When gaseous SnH2Me⁻ (singlet, anion of: dihydrido(methyl)tin) is calculated with ωB97X-D3(BJ), the q<sub>Hirshfeld</sub>(Sn) is -0.28 e, the Hirshfeld partial charge of each terminal H ligand at the Sn center is -0.20 e and the Hirshfeld charge of the methyl ligand is -0.33 e.

When gaseous SnMe3(dmp) (name: (3-dimethylaminopropyl)trimethyltin) is calculated with ωB97X-D3(BJ), the q<sub>Hirshfeld</sub>(Sn) is 0.49 e, the least positive methyl ligand charge (Hirshfeld) is -0.16 e, the most positive Hirshfeld charge of an individual coordinated methyl group is -0.14 e and the Hirshfeld charge on the 3-dimethylaminopropyl ligand is -0.04 e.